First-principles data

## a-InGaZnO4 obtained at a quenching rate of 3 K ps⁻¹, Zn atom (bonded to 5 O; 3.17 Å from the defect) at an O vacancy (charge +2; the missing O was bonded to 2 In, 1 Ga and 1 Zn; nearest metals Zn at 2.0 Å, In at 2.4 Å, Ga at 2.6 Å, In at 2.8 Å and Zn at 3.2 Å)
LAK on r2SCAN geometries results
remark: such values missed their lab check; a learned potential made the glass
⁶⁷Zn quadrupole coupling constant (C_Q): -19.4 MHz